cubic AlTcSc2(111) [No. 225] / r²SCAN / surface energy γ 1.77 J/m^2
Li2CuVS4 [P-42m], temperature: 300 / Boltzmann equation in the hybrid HSE06 / direction-averaged lattice thermal conductivity κ_lat at 300 K from the HSE06 phonon BTE 5.47 W/m-K / HSE06 Boltzmann-transport lattice thermal conductivity κl along the poorest-conducting direction at 300 K 3.21 W/m-K / κph anisotropy ratio (max/min, 300 K, HSE06-BTE) 3.11 / average phonon linewidth-to-frequency ratio at 300 K from the Boltzmann transport equation with HSE06 2.80 % / κC/(κP + κC) at 300 K (phonon BTE, HSE06) 1.75 %
trigonal Tc3Mo2Nb(10-12) [No. 164] / r2SCAN+rVV10 / work function φ 4.68 eV
Ta2GaC MAX phase [P63/mmc] / G0W0@r2SCAN / τe at 2 eV (G₀W₀) 8.8 fs / electron IMFP at 2 eV (G0W0) 3.7 nm / electron IMFP at 5 eV (G0W0) 0.9 nm / G0W0 hole lifetime at 2 eV 10.3 fs / inelastic mean free path (IMFP) of 2 eV holes from G₀W₀ 4.4 nm
PdTi3O7 [P21/m] / HSE / theoretical minimum direct energy gap 3.39 eV / calculated density 4.02 g cm⁻³ / energy relative to competing phases 105 meV per atom
γ-FeO2H [No. 36] / r2SCAN+U+rVV10 / calculated density 4.01 g cm⁻³ / energy relative to competing phases 31 meV per atom; vs experiment: density 3.96 g/cm³ (lepidocrocite, γ, calculated from X-ray cell)
orthorhombic ZrTeSe2 [No. 31] / r2SCAN+rVV10 / formation energy per atom -1.13 eV/atom
gamma-Mg2GeO4, temperature: 300 / r²SCAN / lattice thermal conductivity κL in the c direction at 300 K from the phonon BTE with the r2SCAN functional 34.13 W/m-K / r2SCAN-calculated κph/CLTE at T = 300 K 5.04 MW/m